Simulation summary

When a neutral Ni antisite on the Cr site in Cu2Ni9Cr in P4/mmm (48-atom supercell) is calculated with BEEF-vdW, the average DOS within approximately ±0.4 eV of the Fermi level is 1.394 states/eV per atom, the electron spin polarization in an energy window around E_F is -26.97 % and the largest on-site spin moment is 1.782 μ_B.

When Ni4TiZrHfAs3P in Pm is calculated with HSE06 (remark: doubtful: the average over energy may be far from the value at the Fermi level itself, and can even change the other way), the average DOS within approximately ±0.4 eV of the Fermi level is 0.196 states/eV per atom.

We ran vdW-DF-cx on Ni substituting for Ge in Cu2Sb-type manganese aluminum germanide in P4/nmm (12.5% Ni-doped) and found that its average DOS within approximately ±0.4 eV of the Fermi level is 0.456 states/eV per atom, its electron spin polarization in an energy window around E_F is -11.06 %, its total magnetization of the cell is 14.97 μ_B and its largest on-site spin moment is 1.990 μ_B.

We ran rMS-RPBEl on a neutral vanadium antisite on the Al site (site 2 of 2) in Al3V12Ge in Pmmm (32-atom supercell) and found that its average DOS within approximately ±0.4 eV of the Fermi level is 1.236 states/eV per atom.

We ran HSE06 on a neutral missing Cu atom (site 4 of 7) in ZnCu14Ge in Amm2 (48-atom supercell) and found that its average DOS within approximately ±0.4 eV of the Fermi level is 0.232 states/eV per atom.

We ran r²SCAN on B substituting for C in CaC6 in P63/mmc (2.08% B) and found that its average DOS within approximately ±0.4 eV of the Fermi level is 0.186 states/eV per atom.

When tantalum trisulfide in P21/m is calculated with LDA, the average DOS within approximately ±0.4 eV of the Fermi level is 0.170 states/eV per atom.

We ran r²SCAN on a neutral Ge antisite on the As site in Sc10Ge3As3 in P-62m (32-atom supercell) and found that its average DOS within approximately ±0.4 eV of the Fermi level is 0.658 states/eV per atom.

When Sn substituting for Al (site 2 of 7) in Al4W in Cm (1/24 substitution) is calculated with optB88-vdW, the average DOS within approximately ±0.4 eV of the Fermi level is 0.275 states/eV per atom.

We ran PBEsol on Pb substituting for Al (site 3 of 3) in Al3Ni4Hf in P4/mmm (1/12 substitution) and found that its average DOS within approximately ±0.4 eV of the Fermi level is 0.531 states/eV per atom.

We ran PBEsol on La substituting for Sm in TlSmS2 in R-3m (1/7 substitution) and found that its average DOS within approximately ±0.4 eV of the Fermi level is 1.533 states/eV per atom, its electron spin polarization in an energy window around E_F is 93.38 %, its total magnetization of the cell is 30.21 μ_B and its largest on-site spin moment is 5.249 μ_B.

We ran r²SCAN+D3(BJ)+SOC on a neutral La vacancy in Mg5LaAg4 in P4/mmm (40-atom cell) and found that its average DOS within approximately ±0.4 eV of the Fermi level is 0.375 states/eV per atom.

When SrBa4B3N6 in Im-3m is calculated with OFR2, the average DOS within approximately ±0.4 eV of the Fermi level is 0.466 states/eV per atom.

When K substituting for Ba in BaCaPtAl in R3m (1 in 7) is calculated with AM05, the average DOS within approximately ±0.4 eV of the Fermi level is 0.809 states/eV per atom.

We ran r²SCAN on Li substituting for Ni (site 2 of 2) in NiCoFeB3 in Cm (1/6 substitution) and found that its average DOS within approximately ±0.4 eV of the Fermi level is 0.366 states/eV per atom.

When a neutral Ti vacancy in HfWTi2O8 in Cmmm (24-atom cell) is calculated with PBEsol, the average DOS within approximately ±0.4 eV of the Fermi level is 0.000 states/eV per atom.